Calculated properties

HSE12s gives a (110)-oriented cubic AlCoRhZn surface (F-43m, No. 216) (8.2 Å thick film) (remark: doubtful) a spin polarisation near the Fermi level of 1.52 %.
r²SCAN predicts that a (100)-oriented monoclinic BLaS3 surface (P2_1/m, No. 11) (20.1 Å thick film) has an electron affinity of 3.91 eV.
HSE06 predicts that a (010)-oriented monoclinic CdMgTe3Zn surface (Cm, No. 8) (8.9 Å thick film) has a mean distance to the nearest neighbour of 2.677 Å, a distance between the film's outermost nuclei of 7.256 Å and a shortest distance between two atoms of 2.597 Å.
B1WC predicts that a neutral S self-interstitial in triclinic H8CdC4N6S4 (P-1, No. 2) (46 atoms/cell) has a calculated widest gap near the Fermi level of 3.419 eV and a calculated gap between filled and empty levels of 3.419 eV.
r²SCAN gives Fe6PdPt3Ni4 (P1) a calculated band gap of 0.00 eV.
HSE06 predicts that a (11-20)-oriented rhombohedral HInKSb surface (R3m, No. 160) (6.8 Å thick film) has a surface energy of 0.40 J/m².
PBEsol+DMFT gives ZnVF5 (C2/c) a largest lasting moment of a d shell in the paramagnet of 1.965 μB and a largest instantaneous moment of a d shell of 2.082 μB.
r²SCAN predicts that vanadium substituting for In in cubic InNb3 (Pm-3n, No. 223) (x_V = 12.5%) has a lattice constant a of 5.288 Å, a mean distance from the doped site to its 12 nearest neighbours of 2.884 Å and a change in volume per atom of -1.190 %.
PET-OMat-S+D3(BJ) (machine-learned potential) predicts that a two-dimensional crystal of monoclinic As2Se3 (C2/m, No. 12) (1-layer slab) has a cleavage energy of 0.48 J/m².
HSE06 gives orthorhombic AsCoO4 (Imma, No. 74) a calculated band gap of 4.22 eV.
evGW@r2SCAN gives Be2Si2SbAs3 (C2) an onset of strong absorption (10 per μm) of 2.933 eV, a reflectance at 589 nm of 31.15 %, a refractive index at 589 nm of 3.526, an extinction coefficient at 589 nm of 0.016, a refractive index at 193 nm of 1.855 and an extinction coefficient at 193 nm of 2.982.
HSE06 gives Cu substituting for Au in tetragonal AuNb3 (P4/mmm, No. 123) (1 out of 8) (remark: doubtful: it includes the strain energy of another functional's geometry) a substitution energy of 0.71 eV.
r2SCAN-L predicts that orthorhombic O2PdRb2 (Cmc2_1, No. 36) has a hole mass (harmonic mean over directions) of 2.299 m_e.
PET-MAD-S 1.6 (machine-learned potential) predicts that monoclinic AsMo2P2 (Cm, No. 8) has a volume of 16.2 Å³ per atom.
PBEsol predicts that rhombohedral MnPt3Sb8 (R-3, No. 148) (remark: not the ground state) has a volume of 22.4 Å³ per atom.
r²SCAN predicts that hexagonal Al3PdRh2Zr3 (P-62m, No. 189) has a density of states within about 0.4 eV of the Fermi level of 0.466 states/eV per atom, a shear modulus (Hill average) of 50.10 GPa, a Young's modulus (Hill average) of 135.7 GPa, an elastic constant C11 of 230.2 GPa, an elastic constant C12 of 98.73 GPa and an elastic constant C13 of 144.4 GPa.
MS2 gives a neutral Ca monovacancy in tetragonal AlCaSiZn2 (I-4m2, No. 119) (25 atoms/cell) a density of states within about 0.4 eV of the Fermi level of 0.274 states/eV per atom.
SevenNet-l3i5 (machine-learned potential) predicts that orthorhombic CuNi3V4 (Fmm2, No. 42) has a volume of 11.9 Å³ per atom.
TM gives a neutral As monovacancy (next to 4 As, 4 Nb and 1 Ti) in tetragonal As2NbSi2Ti (P4mm, No. 99) (24 atoms/cell) a density of states within about 0.4 eV of the Fermi level of 0.411 states/eV per atom.
DD-RSH-CAM predicts that orthorhombic MgO5V2 (Cmcm, No. 63) has a calculated gap between filled and empty levels of 6.013 eV and a largest spin moment on one atom of 0.830 μB.
r2SCAN+D3(BJ) gives a neutral Zr self-interstitial in monoclinic Se10Sn3Zr2 (C2/m, No. 12) (30 atoms/cell) a largest shift of a host atom of 0.401 Å.
PBEsol predicts that a neutral Na monovacancy in tetragonal CrNa2O4 (I-42m, No. 121) (28 atoms/cell) has a net spin moment of the cell of 1 μB and a largest spin moment on one atom of 0.079 μB.
r²SCAN predicts that a (110) slab of MgZn2Zr (approximately 9 Å thick) has a density of states within about 0.2 eV of the Fermi level of 0.616 states/eV per atom.
Measurements on Fe2Si (phase not stated) find a density of 7 g/cm³. r²SCAN predicts that hexagonal Fe2Si (P-62m, No. 189) has a lattice constant a of 6.335 Å, a lattice constant c of 2.988 Å, a density of 6.705 g/cm³, a mean distance to the nearest neighbour of 2.346 Å and a shortest distance between two atoms of 2.262 Å.